We ran r²SCAN on the (101) surface of YTi2S4I (P4/mmm) (8.3 Å film) (remark: doubtful: the cells may differ in a second way, such as a distortion that only some of them made, so their differences needn't come from the stated change) and found that its surface energy per unit area is 0.12 J/m2.
When a neutral La vacancy defect (Vac_La) in Ca1 La1 N4 (C2) (supercell of 24 atoms) is calculated with HSE06, the density of states N(E) averaged over approximately EF ± 0.4 eV is 0.318 states/eV per atom.
When Al1 Ga3 Ge4 Mn4 (I4mm) is calculated with r²SCAN, the polycrystalline transverse sound velocity is 2.969 km/s and the elastic Debye temperature θD is 389.8 K.
We ran r²SCAN on a neutral Ag vacancy (site 1 of 2) in FeAg2ZnO4 (P2/m) (32-atom cell) and found that its density of states N(E) averaged over approximately EF ± 0.4 eV is 0.214 states/eV per atom, its spin polarization ratio near the Fermi energy is 47.98 %, its net magnetic moment of the simulation cell (spin only) is 15 μ_B and its largest atomic spin magnetic moment is 3.163 μ_B.
When Nb1 Ta3 Te4 Ti4 (I4mm) is calculated with r2SCAN+D3(BJ), the atomic volume is 20.9 A^3/atom.
When Bi2 Ge1 La6 Te3 (C2/m) is calculated with r²SCAN, the density of states N(E) averaged over approximately EF ± 0.4 eV is 0.376 states/eV per atom.
We ran LDA on the neutral C interstitial (C_i) in C15 ScAl2 (supercell of 24 atoms) and found that its density of states N(E) averaged over approximately EF ± 0.4 eV is 0.495 states/eV per atom.
When the (10-11) face of Ag6 Mg8 Sn1 (R-3) (12.8 Å thick film) is calculated with HSE06 (remark: doubtful: it includes the strain energy of another functional's geometry), the surface energy per unit area is 0.88 J/m2.
We ran r²SCAN on substitutional Rh on the Pd site (Rh_Pd) in delafossite PdCoO2 (R-3m) (doped with 25% rhodium) and found that its density of states N(E) averaged over approximately EF ± 0.4 eV is 0.324 states/eV per atom.
We ran WC on a neutral La vacancy (site 3 of 3) in La3Ti4O12 (Amm2) (38-atom cell, from the pure elements) (remark: doubtful: it includes the strain energy of another functional's geometry) and found that its formation enthalpy is 6.58 eV.
We ran r²SCAN on Ru substituting for Co in Hf2MnCo3 (R-3m) (1 in 12) and found that its ΔE_sub is -0.27 eV.
We ran r²SCAN on a (10-10) thin film of Ir1 Ru2 Sc3 (thickness ≈ 8 Å, indexed as {211} in the underlying cubic cell) and found that its calculated band gap is 0.00 eV.
We ran PBEsol on SrMgZn (P-6m2) and found that its density of states N(E) averaged over approximately EF ± 0.2 eV is 0.874 states/eV per atom, its ⟨vF⟩ is 5.156 10⁵ m/s, its VRH shear modulus G is 12.60 GPa, its isotropic Young's modulus in the Voigt–Reuss–Hill (VRH) scheme is 32.95 GPa, its elastic stiffness constant C11 is 51.66 GPa and its elastic stiffness constant C12 is 28.28 GPa.
We ran vdW-DF3-opt2 on the (001) face of Ba1 Ni1 Sb1 (P2_13) (13.6 Å thick film) and found that its density of states N(E) averaged over approximately EF ± 0.2 eV is 0.638 states/eV per atom.
When Al2 Fe1 Rh3 (P4/mmm) is calculated with PBEsol, the net magnetic moment μ is 0.68 μ_B/atom.
When a (100) thin film of Co2 Mo1 Pt1 (about 7 Å thick, with nickel in place of the outermost cobalt) is calculated with PBEsol, the work function Φ is 5.00 eV.
When a neutral Co vacancy (next to 4 Co and 8 Ni) in CoNi (Pmmn) (24-atom cell) is calculated with r²SCAN, the average outward breathing displacement of the defect's nearest neighbours is -0.021 Å and the largest displacement of a host atom is 0.050 Å.
When Al3 As3 In1 P1 (P3m1) is calculated with r²SCAN, the a is 4.042 Å and the unit cell dimension c is 26.65 Å.
When a neutral Mg-on-Ca antisite defect (Mg_Ca) in Al4 Ca2 Ga3 Mg1 (P-4m2) (supercell of 30 atoms) is calculated with PBEsol, the density of states N(E) averaged over approximately EF ± 0.4 eV is 0.313 states/eV per atom.
We ran rVV10 on a neutral Te vacancy defect (Vac_Te) (site 1 of 3) in Mo2 S5 Te3 W2 (P3m1) (supercell of 48 atoms) and found that its calculated E_gap (HOMO-LUMO) is 0.000 eV.
We ran PBEsol on substitutional S on the Br site (S_Br) (site 2 of 2) in Au1 Br4 Fr5 (Fmmm) (sublattice concentration 1/12) (remark: doubtful: it relaxed to a cell whose proportions differ from the given one's by over 8%) and found that its net magnetic moment of the simulation cell (spin only) is 1 μ_B and its largest atomic spin magnetic moment is 0.799 μ_B.
When the (110) face of Au1 La2 Rh2 (Cmmm) (7.6 Å thick film) is calculated with HISS, the density of states N(E) averaged over approximately EF ± 0.2 eV is 0.469 states/eV per atom.
When the (311) face of L12 Pt3Ag (Pm-3m) (7.1 Å thick film) is calculated with SOGGA, the work function Φ is 5.27 eV.
When a neutral Li vacancy defect (Vac_Li) (site 2 of 3) in Li2 S3 U1 (C2/m) (pure-element reservoirs, 36-atom supercell) is calculated with r²SCAN (remark: doubtful: it includes the strain energy of another functional's geometry), the formation enthalpy is 2.39 eV.
We ran HSE06 on the (001) face of Ba2 Li3 N4 Ta1 (C2/c) (19.2 Å thick film) and found that its average nearest-neighbor distance is 2.115 Å, its film thickness t from the outermost nuclear positions is 18.01 Å and its minimum atomic pair distance r_min is 1.853 Å.
When the (110) face of Au1 In2 Pd8 (C2/m) (7.7 Å thick film) is calculated with SG4 (remark: doubtful: it includes the strain energy of another functional's geometry), the surface energy per unit area is 1.76 J/m2.
We ran HSE06 on a neutral V vacancy (12-fold site) in TiVCSi (Pmm2) (32-atom cell, from the pure elements) (remark: doubtful: it includes the strain energy of another functional's geometry) and found that its formation enthalpy is 2.87 eV.
When a (100) thin film of Hf1 N4 Sc5 (thickness: approx. 13 Å, indexing: ordered cell, substitution: Al for outermost Sc) is calculated with PBEsol, the work function Φ is 3.69 eV.
When a (10-10) thin film of Ag5 Pt1 (t_film ≈ 13 Å, surface ∥ parent {11-20}_hex) is calculated with PBEsol, the density of states N(E) averaged over approximately EF ± 0.2 eV is 0.300 states/eV per atom.
When Co3 Fe2 Pd2 (C2/m) is calculated with PBEsol, the atomic volume is 12.0 A^3/atom.
When substitutional N on the O site (N_O) (site 3 of 3) in Fe1 K1 O6 Ti2 (C2/c) (sublattice concentration 1/24) is calculated with r²SCAN (remark: not the ground state), the net magnetic moment of the simulation cell (spin only) is 19 μ_B and the largest atomic spin magnetic moment is 3.798 μ_B.
When Sb4Se3Te3 (Cm) is calculated with r2SCAN+D3(BJ), the mean spacing of neighbouring layers is 10.04 Å.